Compound & Functional & Remark & Result \\
\hline
AlN (10-10) [P63mc] on a BN (0001) [P63/mmc] substrate & r2SCAN+rVV10 & - & work of separation 0.371 J/m²; shortest distance across 1.70 Å; interface dipole 0.264 eV \\
MoS2 (0001) [R3m] on a WSe2 (0001) [P63/mmc] substrate, lattice match 2 & r2SCAN+rVV10 & - & work of separation 0.312 J/m²; shortest distance across 3.43 Å; interface dipole 0.253 eV \\
Fm-3m Cs2TeBr6(111) on P63/mmc MoTe2(0001) & r2SCAN+rVV10 & - & work of separation 0.247 J/m²; shortest distance across 3.77 Å; interface dipole -0.160 eV \\
PtIn2 (111) [Fm-3m] on a TiSi2 (021) [Cmcm] substrate & r2SCAN+rVV10 & - & work of separation 1.79 J/m²; shortest distance across 2.45 Å; contact potential -0.697 eV \\
Pbca ZnSb(100) on Pm-3m SrTiO3(100) & r2SCAN+rVV10 & - & work of separation 0.359 J/m²; shortest distance across 3.03 Å; interface dipole -0.454 eV \\
Pt2Si (101) [I4/mmm] on an YIr2 (111) [Fd-3m] substrate & r2SCAN+rVV10 & - & work of separation 3.16 J/m²; shortest distance across 2.42 Å; contact potential 1.44 eV \\
HfS2 (0001) [P-3m1] on a CuI (110) [F-43m] substrate & r2SCAN+rVV10 & - & work of separation 0.188 J/m²; shortest distance across 2.20 Å; interface dipole 0.473 eV \\
CuScO2 (11-20) [P63/mmc] on a BaSnO3 (100) [Pm-3m] substrate & r2SCAN+rVV10 & - & work of separation 1.56 J/m²; shortest distance across 2.08 Å; interface dipole -0.448 eV \\
Pca21 Bi2MoO6(110) on F-43m GaAs(100), fit 2 & r2SCAN+rVV10 & - & work of separation 0.767 J/m²; shortest distance across 1.96 Å; interface dipole -0.773 eV \\
AlInAs2 (112) [P-4m2] [zincblende (110)] on a B6As (10-11) [R-3m] substrate & r2SCAN+rVV10 & - & work of separation 1.91 J/m²; shortest distance across 2.14 Å; interface dipole -0.741 eV \\
P63/mmc Mg(10-10) on Pm-3m LaZn(110) & r2SCAN+rVV10 & - & work of separation 1.72 J/m²; shortest distance across 2.70 Å; contact potential 0.488 eV \\
NiAl (110) [Pm-3m] on a HfIr3 (100) [Pm-3m] substrate, lattice match 2 & r2SCAN+rVV10 & - & work of separation 4.79 J/m²; shortest distance across 2.44 Å; contact potential -0.249 eV \\
GeS (100) [Pnma] on a Sb2Te2Se (0001) [R-3m] substrate & r2SCAN+rVV10 & - & work of separation 0.348 J/m²; shortest distance across 3.61 Å; interface dipole 0.0476 eV \\
HoHg (100) [Pm-3m] on a CaWO4 (001) [I41/a] substrate & r2SCAN+rVV10 & this method failed a lab check: work of separation & work of separation 2.19 J/m² \\
HoTl (111) [Pm-3m] on an Au (111) [Fm-3m] substrate & r2SCAN+rVV10 & - & work of separation 3.07 J/m²; shortest distance across 2.73 Å; contact potential -2.29 eV \\
Cr (110) [Im-3m] on a ZrO2 (110) [Fm-3m] substrate & r2SCAN+rVV10 & this method failed a lab check: work of separation & work of separation 2.22 J/m² \\
Fd-3m Mg2GeO4(110) on Pm-3m BaSnO3(110) & r2SCAN+rVV10 & - & work of separation 3.35 J/m²; shortest distance across 1.78 Å; interface dipole 0.877 eV \\
Al4CO4 (110) [Cmc21] on a ZnTiO3 (0001) [R-3] substrate & r2SCAN+rVV10 & - & work of separation 1.35 J/m²; shortest distance across 1.84 Å; interface dipole 0.785 eV \\
Fm-3m Pd(111) on Pm-3m RuAl(111) & r2SCAN+rVV10 & - & work of separation 4.51 J/m²; shortest distance across 2.32 Å; contact potential 0.673 eV \\
Ge (100) [Fd-3m] on a Li3Sb (100) [Fm-3m] substrate, lattice match 3 & r2SCAN+rVV10 & - & work of separation 1.29 J/m²; shortest distance across 2.59 Å; interface dipole 2.07 eV \\
GaP (110) [F-43m] on an Ag2MoO4 (110) [Fd-3m] substrate & r2SCAN+rVV10 & - & work of separation 1.10 J/m²; shortest distance across 1.93 Å; interface dipole 0.317 eV \\
Pmmn CuTe(001) on R3m GeTe(11-20) & r2SCAN+rVV10 & this method failed a lab check: work of separation & work of separation 0.277 J/m² \\
MgTe2 (110) [Pa-3] on a NdSF (001) [P4/nmm] substrate & r2SCAN+rVV10 & - & work of separation 0.337 J/m²; shortest distance across 2.68 Å; interface dipole 0.142 eV \\
YCo5 (0001) [P6/mmm] on an Al (111) [Fm-3m] substrate & r2SCAN+rVV10 & - & work of separation 4.77 J/m²; shortest distance across 2.45 Å; contact potential 0.448 eV \\